| crystal | symmetry | case | method | remark | result |
|---|---|---|---|---|---|
| the reaction CH3C(CH2)OH* → CH3C(CH)OH* + H* on Al-terminated NiAl(100) | - | - | r²SCAN+rVV10//rev-vdW-DF2 | the same calculation in rev-vdW-DF2 missed its lab check; further bonds break past the saddle | activation energy (Ea) relative to the adsorbed reactant state 1.54 eV; transition-state energy referenced to the vapor-phase reactant -0.98 eV |
| Ir | Fm3̄m, cubic | Rh randomly substituted for Ir, c = 5.8/100 per lattice site, no phonons, direction-averaged | PBEsol + Kubo-Greenwood | the extrapolation to zero broadening is over 20% unsure; spin-orbit coupling, which is left out, would probably raise it | residual electrical resistivity 0.92 micro-ohm cm; specific residual resistivity of the defects ρ0/c 0.16 μΩ cm per % of sites |
| Si–O bond cleavage in the low-k organosilicate cluster model Si(OSiH₃)(CH₃)₂–OSiH₃ by OH⁻ with N(CH₃)₄⁺ in aqueous solution | - | associative reaction path, 1 M etchant as a preformed complex, 3 added explicit waters | B3LYP-D4/C-PCM | this method missed its lab check | ΔG at 25 °C from the lower to the upper of the two points defining the ωB97M-V barrier 69.5 kJ/mol |
| gas-phase formation of MoH₂Cl₂ and BH₂Cl from MoHCl₃ and BH₃ via ligand exchange | - | - | ωB97X-D3(BJ) | - | distance between the Mo and Cl atoms of the reacting bond in the first reactant 2.22 Å; first-reactant Mayer bond order for the Mo–Cl bond that undergoes reaction 1.10; Hirshfeld charge q_Mo in reactant 1 0.57 e; R_B–H (reacting bond in reactant 2) 1.20 Å; B-H Mayer BO (reacting bond, reactant 2) 0.98; Hirshfeld (stockholder) charge of boron in the second reactant 0.18 e |
| rutile TiO₂ | - | substitutional Cu impurity at the Ti site, total magnetic moment 1 μB for q = -2 and 0 μB for q = -3 | HSE06 | the carrier changes its orbital on the way; depends on the cell's size; the host also self-traps holes; from an extrapolated curve; such barriers missed their lab check, and real ones can be far lower | hole capture barrier Eb (classical, CCD, initial charge state q = -3) 1.44 eV |
| a-InGaZnO (In:Ga:Zn = 2:1:3) | - | O atom (neighbours In at 2.05 Å (which has 6 O), In at 2.07 Å (6 O), In at 2.29 Å (5 O), In at 2.50 Å (4 O); 3.19 Å from the defect) at an O vacancy holding one H (charge -1; as H on metal; the missing O was bonded to 2 In and 2 Zn; nearest metals In at 1.4 Å, In at 2.3 Å, Zn at 2.4 Å, Zn at 3.1 Å and Zn at 3.1 Å) | r²SCAN ΔSCF | not checked against measurements; a learned potential made the glass; it may ionize in a larger cell; metals trap two of the electrons, and in HSE06 such forms are almost never as stable as charge +1; without the cell's charged background, about 0.2 eV higher per unit of positive charge | ΔEB(O 1s) with respect to the pristine-film O average -0.71 eV |
| amorphous In-Ga-Zn oxide (In:Ga:Zn = 4:1:1) | - | O atom (bonded to 2 In, 1 Ga and 1 Zn; 3.49 Å from the defect) at an O vacancy (charge 0; the missing O was bonded to 2 In, 1 Ga and 1 Zn; nearest metals Zn at 1.7 Å, Ga at 2.0 Å, In at 2.4 Å, In at 2.6 Å and Ga at 3.2 Å) | r²SCAN | such values missed their lab check; a learned potential made the glass | ¹⁷O quadrupolar coupling constant C_Q 2.45 MHz; η (EFG) 0.22 |
| initially bare wurtzite ZnO(10-10), after replacing 1.5 O per nm² by 2 Br each | - | 1.34 nm² cell | HSE06//r²SCAN+rVV10 | a rebuilt layer, which a real surface needn't reach | valence-band maximum (VBM) of the upper half-slab on the absolute vacuum scale -6.95 eV; conduction band edge of the slab's upper half on the absolute (vacuum) scale -4.22 eV |
| GaAs | F-43m | perfect screw dislocation, Burgers vector 1/2⟨110⟩, line along ⟨110⟩, core structure: glide set, reconstructed with a double period, dipole array with cores 20 Å apart | HSE06 on r²SCAN geometries | not checked against measurements | dislocation line energy (core + elastic) 0.797 eV/Å |
| corundum (Al₂O₃) | - | pair made of a substitutional Zn impurity at the Al site and a substitutional C impurity at the O site, -1 charge state, S = 1, near-C1 symmetry | PBEsol on HSE06 geometries | such values missed their lab check; not corrected for spin contamination | axial ZFS DSS from the spin-spin interaction alone 17395 MHz; magnitude of the spin-spin contribution to the fine-structure parameter E 178 MHz |
| diamond cubic Si | Fd3̄m, cubic | pair made of the O interstitial and a substitutional Se impurity, charge +1, spin 1/2, about Cs symmetry, nucleus: Si with 4 Si at 2.35 to 2.36 Å, 5.83 Å from the atom with the most spin, mean of 2 alike | r²SCAN on HSE06 geometries | probably depends on the cell's size | atomic spin population (Voronoi partitioning) 0.008 electrons |
| interstitial F at the coincidence interface of tetragonal MoSi2(110) with N-terminated wurtzite AlN(000-1) | - | one impurity atom per 0.71 nm², near-coincidence match of 4:9 surface cells, in-plane rotation 0.1°, misfit accommodated by straining AlN -2.8% and -3.1% | RPBE | the same calculation in r2SCAN missed its lab check; an idealized interface, with no sites tried inside the AlN; a lower, rearranged form isn't counted; a lower, rearranged form on a fracture surface isn't counted; the conductor would break within itself first; the fracture surfaces are metastable; includes a transfer of charge that parted faces wouldn't have | free-surface minus interface segregation energy per solute atom (Rice-Wang, negative = embrittling), with the solute on the AlN fracture surface 0.08 eV |